First-principles data

In3GaP2Sb2 in Pm was studied in LAK (remark: doubtful: it includes the strain energy of another functional's geometry), where its enthalpy of formation equals -0.26 eV atom⁻¹.
Ti4AgAl5 in P4/mmm was studied in PBEsol, where its enthalpy of formation equals -0.36 eV atom⁻¹.